rhombohedral Ru2Ir2B3 (space group R3m), (0001) surface | learned potential, on a structure that it relaxed and DFT didn't | ΔE_ads of N* (MLFF energy, MLFF-optimised geometry) 0.56 eV | ΔE_ads of O* (MLFF energy, MLFF-optimised geometry) 0.79 eV | difference in adsorption energies E_ad(N) − E_ad(O) predicted by an ML potential on its own relaxed structures -0.22 eV
monoclinic K4Ti2(PO4)F9 (space group P2_1/c) | r2SCAN meta-GGA | net magnetization 0.00 μB per atom
rhombohedral La2PtGe (space group R-3m) | r2SCAN meta-GGA | net magnetization 0.00 μB per atom
hexagonal NaLuO2 (space group P6_3mc) | r2SCAN meta-GGA | net magnetization 0.00 μB per atom
tetragonal CdBe3Se4 (space group I-42m) | GW (G0W0 from r²SCAN) | calculated energy gap 4.21 eV
orthorhombic LuCoNi (space group Imma), (011) surface | RPBE | adsorption energy of intact N2 (RPBE) -1.13 eV
cubic KRaAs (space group F-43m), (331) surface | r²SCAN+rVV10 (remark: may be polar) | E_surf 0.45 J/m2
trigonal Tl2TiF6 (space group P-3m1) | PBE0 | net magnetization 0.00 μB per atom